Computed values

RPBE on r2SCAN geometries gives the recoil ejection of HfF from the surface of monoclinic HfO₂(1̄11) with a hydroxylated surface of 2.3 μ1-OH and 2.3 bridging OH per nm², in which 3.1 OH per nm² were replaced by F (HfF kicked as a unit along the outward surface normal, shared ligands included, bound by 6 Hf-O and 1 F-Hf bonds, Hf 2.66 Å below the topmost atom, 1.31 nm² supercell, T = 0 K) (remark: not checked against measurements) a ΔE for removal of neutral HfF to infinity (all atoms frozen) of 18.16 eV.